Within GGA-PBE, AuCrS2 in P-3m1 (on the lattice of AuCrSe2) is found to have a DOS within ~0.2 eV of EF of 0.211 states/eV per atom, a mean magnitude of the group velocity on the Fermi surface of 3.137 10⁵ m/s, a spin polarization P close to the Fermi level of 48.68 % and a maximum local spin moment of 3.127 Bohr magnetons. hexagonal MoVS2Se2 in #187 ((0001) biaxial strain, ε∥ = +1.5%, ε⊥ = 0) was studied in LDA, where its DOS within ~0.2 eV of EF equals 0.448 states/eV per atom, its spin polarization P close to the Fermi level equals -41.77 % and its maximum local spin moment equals 0.606 Bohr magnetons. Within MS2, tetragonal SnZnSe2 in #99 (at the lattice parameters of SnZnS2) is found to have a DOS within ~0.2 eV of EF of 0.249 states/eV per atom and a mean magnitude of the group velocity on the Fermi surface of 5.030 10⁵ m/s. tetragonal InNaO in #123 (+2.4% (001) biaxial strain) was studied in LDA, where its DOS within ~0.2 eV of EF equals 0.216 states/eV per atom, its mean magnitude of the group velocity on the Fermi surface equals 5.509 10⁵ m/s, its elastic strain energy equals 5.988 meV atom⁻¹ and its half-trace of the in-plane stress tensor (compression negative) equals 2.350 GPa. Within GGA-PBE, orthorhombic VMo2Si6 in #69 (+1.5% (100) biaxial strain) is found to have a DOS within ~0.2 eV of EF of 0.358 states/eV per atom, an elastic strain energy of 8.855 meV atom⁻¹ and a half-trace of the in-plane stress tensor (compression negative) of 6.860 GPa. Within GGA-PBEsol, hexagonal Ca2Sc2CAs2 in #187 (at the lattice parameters of Sr2Sc2CAs2) (remark: doubtful) is found to have a DOS within ~0.2 eV of EF of 0.176 states/eV per atom. Within GGA-PBE, monoclinic PdAg3Cu2Sn2 in #6 (+1% (100) biaxial strain) is found to have a DOS within ~0.2 eV of EF of 0.318 states/eV per atom. Within PBE+D3(BJ), tetragonal copper diiodide in #123 (remark: doubtful) is found to have a DOS within ~0.2 eV of EF of 0.567 states/eV per atom.